DFT results

Formula, Space group, Functional, Mean Gd–neighbor distance (4 nearest neighbors) [angstrom]
gadolinium(III) oxide, #12, GGA-PBEsol, 2.252